Formula, measured, Functional, Remark, Result
Ti₂Pd in contact with O-terminated diamond(110), -, r2SCAN, -, interface energy -4.81 J/m²
YAs on ZnO(000-1), -, r2SCAN, -, interface energy -1.50 J/m²
In(101) on top of Te(101̄0), -, r2SCAN+rVV10, -, shortest distance across 2.89 Å; interface dipole -0.87 eV
a-Er₂Zr₂O₇ on a GaN substrate, -, dielectric-dependent PBE0, a learned potential made the glass; 4f levels left out, computed insulator gap 5.840 eV
NbO(110) on top of Ta₂Ni(110), -, r2SCAN+rVV10, -, work of separation 4.08 J/m²; shortest distance across 1.99 Å; contact potential -1.28 eV
TiSi₂(010) [Cmcm] on top of Ge₄As₂Te₇(0001), -, r2SCAN+rVV10, this method failed a lab check: work of separation, work of separation 1.40 J/m²
GaP0.5625Sb0.4375/In0.3125Al0.6875As on In0.3125Al0.6875As(001), -, HSE06 with spin–orbit coupling, -, electron barrier from the first layer into the second 0.043 eV; hole barrier from the first layer into the second 0.604 eV; computed first layer's gap 1.235 eV; computed second layer's gap 1.883 eV
Pt₂B(101̄0) on top of Ca₂V₂O₇(001), -, r2SCAN+rVV10, -, shortest distance across 1.38 Å; interface dipole 0.01 eV
hexagonal GaN(101̄0)/CaCrO₄(110) heterointerface, -, r2SCAN+rVV10 with HSE06 band edges, -, valence offset (film less substrate) 2.26 eV; conduction offset (film less substrate) 1.90 eV
PbSnO3/Ba0.5Pb0.5TiO3 on PbSnO3(001), -, a dielectric-dependent hybrid with spin–orbit coupling, -, hole barrier from the first layer into the second -0.041 eV; computed first layer's gap 3.003 eV; computed second layer's gap 2.653 eV
vertical MoSe₂/MoSi₂N₄ heterostructure of monolayers, -, r2SCAN+rVV10 with HSE06 band edges, this method failed a lab check: barrier for holes, hole barrier from the lower sheet into the upper -0.396 eV
phosphorene monolayer supported on Ta₂Se, -, r2SCAN+rVV10 with HSE06 band edges, "this method failed a lab check: a barrier's change between two contacts, against spectra", electron barrier 0.317 eV; hole barrier 1.20 eV
IrGe in contact with AlGaN₂(0001̄), -, r2SCAN, -, interface energy 2.17 J/m²
Dy(101̄1) on top of InSb(110), -, r2SCAN+rVV10, this method failed a lab check: work of separation, work of separation 1.91 J/m²
junction between BaSnO₃ and SrZrO₃ on a (001) BiInO₃ substrate, -, a dielectric-dependent hybrid with spin–orbit coupling, -, hole barrier from the first layer into the second -0.047 eV; computed first layer's gap 3.210 eV; computed second layer's gap 5.918 eV
GaAs/Al0.25Ga0.75P0.625Sb0.375 on GaAs(001), -, HSE06 with spin–orbit coupling, -, electron barrier from the first layer into the second 0.300 eV; hole barrier from the first layer into the second -0.180 eV; computed first layer's gap 1.304 eV; computed second layer's gap 1.425 eV
Ni₃P(100) on top of B₄C(010), -, r2SCAN+rVV10, this method failed a lab check: work of separation, work of separation 3.74 J/m²
"crystalline TiAlN₂ on an a-ZrO₂ substrate, with 2 interfacial O atoms per nm²", -, r2SCAN, a learned potential made the glass, work function of the parted electrode 4.671 eV; unrelaxed work of separation 4.381 J/m²
PbZrO₃(001) (distorted by relaxation) on top of Ag(100), -, r2SCAN+rVV10, this method missed its lab check, electronic permittivity of the film along the normal 5.73
In₃Ti on an a-Al₂O₃ substrate, -, r2SCAN with HSE06 band edges, a learned potential made the glass; doubtful, hole barrier 4.288 eV
Pm-3m RbGeI3(110) on P63/mmc AgCoO2(10-14), -, r2SCAN+rVV10 with HSE06 band edges, -, valence offset (film less substrate) 1.73 eV; conduction offset (film less substrate) -0.71 eV
Sb(0001) on B-ended ScB2(0001) (aluminium diboride structure), -, r2SCAN+rVV10, -, work of separation 1.53 J/m²; contact angle 0 degrees; spacing 2.05 Å
I-42d AgInSe2(110) on I-42d AgAlTe2(110), -, r2SCAN+rVV10, -, work of separation 0.94 J/m²; shortest distance across 2.40 Å; interface dipole 0.11 eV
junction between GaSb and AlSb on a (110) GaSb substrate, "the interface of GaSb with AlSb: conduction band offset = 0.5 eV (AlSb's edge is the higher, superlattice), valence band offset = 0.4 eV (GaSb's edge is the higher, superlattice)", HSE06 with spin–orbit coupling, -, electron barrier from the first layer into the second 0.417 eV; hole barrier from the first layer into the second 0.422 eV; computed first layer's gap 0.593 eV; computed second layer's gap 1.433 eV